Compound	Case	Functional	Remark	Result
amorphous-phase SrTiO3	reaction Sr-O + H2O → Sr-OH + H-O of one molecule with one Sr-O bond, at one 2.76 Å bond picked for a low transition state, with the attacked Sr bonded to 7 O, and the leaving O to 2 Ti and 2 Sr at angles of 93°, 95° and 135° to the bond, at the transition state	r2SCAN+rVV10	a learned potential made the glass; other bonds change too; the attacked bond doesn't fully break	imaginary frequency ν‡ with the rest of the glass network frozen 446 cm^-1; distance of the departing oxygen atom from the attacked strontium atom 2.73 Å; interatomic distance from the attacked Sr center to the O of the reacting molecule 2.78 Å; distance between the O of the molecule and the transferred H 1.28 Å; O(leaving)–H(transferred) distance 1.19 Å
strontium–rhenium neutral-atom pair in isolation	pair energy minus the sum of the isolated-atom energies, lowest state found	scalar-relativistic r2SCAN	not checked against measurements	interaction energy at a separation of 0.8 Å 596.9 eV; interaction energy at a separation of 0.9 Å 366.3 eV; interaction energy at a separation of 1 Å 227.7 eV